geikielite (magnesium titanate) | DD-r2SCANH | DD-r2SCANH minimum direct gap minus fundamental gap: 0.02 eV
GaIr₈Si₃Zn₄ (P1) | r²SCAN | average volume per atom: 13.3 A^3/atom